Simulation summary

Cd2ZnO3 in Imm2, S substituting for O (next to 3 Cd and 1 Zn), 16.7% S by HSE06 -> calculated maximum bandgap in the neighbourhood of the Fermi energy 1.244 eV, calculated energy gap between occupied and unoccupied states 1.244 eV
La2MnPd3Sb4 in C222, arsenic atom occupying an antimony lattice site (site 2 of 3), 1/12 substitution by GGA-PBEsol (remark: not the ground state) -> lattice constant a 6.453 Å, b 6.457 Å, unit-cell edge length c 10.59 Å, average distance from the impurity site to the 4 nearest atoms 2.556 Å, relative change in mean atomic volume -1.112 %
BaCuBiSe3 in P2_1/m by MACE-MPA-0+D3(BJ) (machine-learned potential) -> volume 27.5 Å3/atom
Ba2LuBiO6 in C2/m, Si substituting for Bi, 1 in 4 by r²SCAN -> substitution energy E_sub -2.88 eV
BiAlTe3 in P21/m, (010) surface, 16.6 Å film by HSE06 -> ionisation energy 5.56 eV
GaB3N4 in P-43m by HSE06 -> formation energy referenced to the F-43m phases of GaN and BN 357.0 meV atom⁻¹
Ca2Pd4InSb3 in P-4m2, neutral antimony monovacancy (4-fold site), relative to the pure elements, supercell of 30 atoms by GGA-PBEsol (remark: doubtful) -> formation enthalpy 2.08 eV
La4GeBiTe2 in P2/m, antimony atom occupying a bismuth lattice site, 1/4 substitution by mBEEF (remark: doubtful: it includes the strain energy of another functional's geometry) -> substitution energy E_sub -0.52 eV